Within DFT (PBEsol), the (110) surface of Ti4Nb3 (I4/mmm) (9.2 Å film) is found to have an E$_{vac}$ − E$_{F}$ of 4.61 eV.

Within N12, the (100) surface of Ta3Mo (C2/m) (4.6 Å film) is found to have an E$_{vac}$ − E$_{F}$ of 4.29 eV.

Within DFT (r2SCAN), the (100) Zr$_{6}$MoAg surface (C2/m) (thickness t = 11.6 Å) is found to have an E$_{vac}$ − E$_{F}$ of 3.87 eV.

Within HISS+SOC, the (0001) Au$_{2}$Ga$_{2}$Sb surface (P6$_{3}$/mmc) (thickness t = 6.4 Å) is found to have an E$_{vac}$ − E$_{F}$ of 4.34 eV.

Within vdW-DF-C09, a (10-10)-oriented film of YAgSn (≈8 Å thick, Ag → Cd substitution at the outermost Ag sites) (remark: doubtful) is found to have an E$_{vac}$ − E$_{F}$ of 4.33 eV.

the (010) TiV$_{4}$Cr surface (C2/m) (thickness t = 10.4 Å) was studied in SCAN+rVV10, where its E$_{vac}$ − E$_{F}$ equals 4.74 eV.

Within WC, Mn substituting for Ni (9-fold site) in a sheet of TaNi2Te3 (1 in 12) (remark: doubtful: the result may have an error that comes from the set-up or the analysis) is found to have an E$_{vac}$ − E$_{F}$ of 4.52 eV.

Within r2SCAN+SOC, the (110) surface of ZrCu2Ga (Fm-3m) (4.3 Å film) is found to have an E$_{vac}$ − E$_{F}$ of 4.23 eV.

Within r2SCAN+rVV10, the (110) surface of HfRhNiSn (F-43m) (9.0 Å film) is found to have an E$_{vac}$ − E$_{F}$ of 4.24 eV.

Within DFT (PBEsol), the (110) Ca$_{5}$Pd$_{4}$Ag surface (P4/mmm) (thickness t = 9.9 Å) is found to have an E$_{vac}$ − E$_{F}$ of 3.00 eV.

Within hybrid DFT (HSE06), the (001) surface of MgRhIn2 (Cmcm) (8.4 Å film) is found to have an E$_{vac}$ − E$_{F}$ of 3.71 eV.

the (10-10) NbPdSi surface (P-62m) (thickness t = 3.7 Å) was studied in HSE12s, where its E$_{vac}$ − E$_{F}$ equals 4.64 eV.